Computed values

With WC, we obtain for the neutral O vacancy (V_O) (site 4 of 4) in CrMgP2O7 (space group #5) (simulation box of 33 atoms) (remark: doubtful) a theoretical widest gap near the Fermi level of 1.098 eV.